Computed values

InPt5Mg2 (Pbam)
functional: r2SCAN
Vzz(Mg): -0.44 ×10²¹ V/m²
EFG asymmetry parameter η at the Mg site: 0.71
abs(CQ) for Mg: 2.12 MHz
maximum magnesium nuclear quadrupole resonance (NQR) frequency: 0.588 MHz
Vzz(In): -5.83 ×10²¹ V/m²
EFG asymmetry parameter η at the In site: 0.94